First-principles data

Crystal & Space group & Functional & Elastic-constant Debye temperature T$_{D}$ [K] \\
\hline
AgZnBi & C2/m & DFT-PBEsol & 169.5 \\
LaMgAuAg & R3m & DFT-PBEsol & 206.3 \\